With r2SCAN meta-GGA, we obtain for FeSeS (P2$_{1}$/c, no. 14) an energy of formation of -0.39 eV per atom.